{"compound": "CuK4O4", "space_group": "P-1", "method": "r²SCAN", "largest atomic magnetic moment [Bohr magnetons]": 1.02, "saturation magnetic polarisation Js [T]": 0.00, "lowest energy among non-FM spin configurations, referenced to FM [meV per magnetic atom]": -3}
{"compound": "MnRbF6", "space_group": "P-1", "method": "r²SCAN", "largest atomic magnetic moment [Bohr magnetons]": 1.70, "saturation magnetic polarisation Js [T]": 0.00, "lowest energy among non-FM spin configurations, referenced to FM [meV per magnetic atom]": -20}
{"compound": "V2MoRuP4", "space_group": "Pc", "method": "r²SCAN", "largest atomic magnetic moment [Bohr magnetons]": 1.10, "saturation magnetic polarisation Js [T]": 0.00, "abs((N_↑ − N_↓)/(N_↑ + N_↓)) at EF [%]": 0.0, "lowest energy among non-FM spin configurations, referenced to FM [meV per magnetic atom]": -4.6}
{"compound": "Ti2MnTe6", "space_group": "P-3m1", "method": "r2SCAN+rVV10", "remark": "the magnetic order is undecided", "largest atomic magnetic moment [Bohr magnetons]": 3.53, "saturation magnetic polarisation Js [T]": 0.15, "abs((N_↑ − N_↓)/(N_↑ + N_↓)) at EF [%]": 38, "lowest energy among non-FM spin configurations, referenced to FM [meV per magnetic atom]": 0.0}